Simulation summary

amorphous Al2O3 with 7.2 OH per nm², reaction HBpin → B(pin)* + H* (HBpin = pinacolborane), 1.11 nm² cell; r2SCAN+rVV10 (remark: one patch of a glass that a learned potential made; the slab has a lower form); Bader charge of the reacting O atom at the transition state: -1.73 e; Bader charge of the reacting Al atom at the transition state: 2.54 e; Bader charge of the reacting B atom at the transition state: 2.40 e; Bader charge of the reacting H atom at the transition state: -0.73 e